DFT results

DFT-r2SCAN gives tetragonal Dy4Cu3Sb8 (I-42m) (remark: 4f moments left out) a magnetic moment of 0.00 μB per atom. DFT-r2SCAN gives cubic Fe2NiGa (F-43m) a mass density of 8.52 g/cm^3, a formation energy ΔEcp relative to the most competing phases of 28 meV per atom, a cohesive energy Ec of 4.39 eV/atom and a N(EF) of 0.41 per eV per atom. the study of a defect (r²SCAN, against HSE06's band edges) predicts that interstitial Al in IrN2 (P21/c) has a defect formation energy E_f (EF at midgap, most favorable chemical potentials) of 7.80 eV and a ΔEf of the interstitial (EF at mid-gap, μ of the pure element) of 4.54 eV. DFT-r2SCAN predicts that the (20-21) surface plane of trigonal BaAl2Si2 (P-3m1) has a surface energy of 0.66 J/m^2. DFT-r2SCAN gives a neutral N vacancy in monoclinic Ti4N5 (C2/m) a ΔM_tot per vacancy of 0.00 μB. r²SCAN+rVV10 predicts that rhombohedral PbSnTeSe (R3m) has a volume of 30.3 A^3/atom. DFT-HSE06 gives orthorhombic ordered Sc0.5Ga0.5N (Pmc2_1) a Nv*K* (electrons, HSE06) of 1.1, a HSE06 electron effective mass along the lightest direction of 0.20 m0, a maximum eigenvalue of the electron effective mass tensor at the HSE06 level of 0.45 m0, a min[E_CB2(k) − E_CB1(k)] for k near the CBM (HSE06) of 1.16 eV, an assured Nv*K* for electrons (HSE06) of 1.1 and an assured DOS mass md* for electrons from HSE06 of 0.33 m0. DFT-r2SCAN predicts that orthorhombic Ni4Ta2O9 (Pbcn) has a maximum magnetic moment on an individual atom of 1.61 μB, a μ_0M_s of 0.00 T and an E(lowest non-FM order) − E(FM) of -22 meV per magnetic atom. DFT-r2SCAN gives orthorhombic ordered Ba0.5Ca0.5Sn (Pmmn) a formation energy of -0.78 eV/atom. SCAN gives monoclinic Ba2Ag2Te3 (C2/m) a formation energy of -1.18 eV/atom. DFT-r2SCAN predicts that Ti4AgGaC2 (P63/mmc) has a volume of 13.9 A^3/atom. r²SCAN+rVV10 predicts that triclinic Ba2GaHP4O14 (P-1) has a magnetic moment of 0.00 μB per atom. DFT-r2SCAN predicts that orthorhombic Ca2LaAg3 (Cmmm) has a magnetic moment of 0.00 μB per atom. DFT-HSE06 gives Ba2La2Se5 (Cmcm) a calculated electronic band gap of 2.19 eV. DFT-r2SCAN predicts that orthorhombic Sc3Te2S (Immm) has a modulus of rigidity of 40 GPa and a Young modulus of 101 GPa. DFT-r2SCAN predicts that tetragonal Pd3CuZn4 (P4/mmm) has a volume of 13.6 A^3/atom.